DFT results

formula & symmetry & theory & cell volume per atom [Å^3/atom] \\
\hline
CaLaZn4 & Imm2 & PBEsol & 20.8 \\